Simulation summary

formula  system  method  remark  net GPC (Pt, 100 °C) [atoms/nm²]  net GPC (Si, 100 °C) [atoms/nm²]
thermal ALD of PtSi on Si-terminated PtSi(011) (axes b < a < c) from Pt(CH3)2(cod), then SiH2I2  doses: 10 Pa for 2 s then 100 Pa for 10 s, with 5 s purges, cod: 1,5-cyclooctadiene  a mean-field microkinetic model on optB88-vdW//rev-vdW-DF2 (worse than guessing on published processes)  this model missed its lab check; growth from the precursor alone may be false; the model has no sink for the precursor's carbon, so any that stays limits growth; some by-products' volatility is assumed; saturation is unsure, as dense layers rebuild the surface; no growth of PtSi, with solid SiC favoured; that may be false, as this functional puts deposition too far uphill  0.00  0.00